{"formula": "CH₃O on the (0001) face of ruthenium precovered by N,N′-dimethylacetamidinate at 3.1 per nm²", "case": "1.59 nm² cell, Me-amd: N,N'-dimethylacetamidinate", "xc": "rev-vdW-DF2", "adsorbate net charge from Bader charge analysis [e]": -0.55, "adsorption-induced work function change [eV]": -0.04, "highest harmonic vibrational frequency of the adsorbate [cm⁻¹]": 2879}
{"formula": "(CH₃)₃CNH₂ on Rh(111) in the presence of preadsorbed acac (1.9 ligands/nm²)", "case": "1.57 nm² cell, acac: acetylacetonate", "xc": "rev-vdW-DF2", "adsorbate net charge from Bader charge analysis [e]": 0.24, "adsorption-induced work function change [eV]": -0.29, "highest harmonic vibrational frequency of the adsorbate [cm⁻¹]": 3316}